tetragonal NaSn2F5 in I4/mmm, tetragonal | HSE06 | theoretical smallest direct band-gap energy Eg,dir 4.49 eV
tetragonal Mo2CoB2 in P4/mbm, tetragonal | r2SCAN | atomic volume 10 A^3/atom
tetragonal bismuthyl iodide in P4/nmm, tetragonal | r2SCAN+rVV10 | theoretical Kane energy at the minimum direct band gap 0.00 eV | theoretical optical absorption edge minus bandgap 0.53 eV
tetragonal NbSiSb in P4/nmm, tetragonal | vdW-DF-cx | magnetic moment 0.0 μB per atom